C7H3CdNO4 in P21/c was studied in r2SCAN+rVV10, where its Vzz(Cd) equals 4.60 ×10²¹ V/m², its electric field gradient asymmetry η at the cadmium nucleus equals 0.79, its Vzz(N) equals -7.35 ×10²¹ V/m², its electric field gradient asymmetry η at the nitrogen nucleus equals 0.20, its absolute value of eQV_zz/h at the nitrogen nucleus equals 3.63 MHz and its highest NQR transition frequency for N equals 2.90 MHz.